First-principles data

Task: estimate the PBE+U result for rutile manganese difluoride [P4<sub>2</sub>/mnm] ((001) in-plane biaxial strain of +2.4%) (remark: not the ground state).
Answer: net magnetic moment μ 1.67 μ_B/atom

Q: What does PBE+U give for EuCr<sub>4</sub>Tl<sub>8</sub> [I4/mmm]?
A: The net magnetic moment μ is 0.00 μ_B/atom.

Task: estimate the PBE result for La<sub>4</sub>Ni<sub>3</sub>B<sub>6</sub> [R-3m].
Answer: net magnetic moment μ 0.00 μ_B/atom

Q: What does PBE give for VMnAg<sub>5</sub> [Cm] (under +1.12% shear between [010] and [001]) (remark: not the ground state)?
A: The net magnetic moment μ is 0.97 μ_B/atom.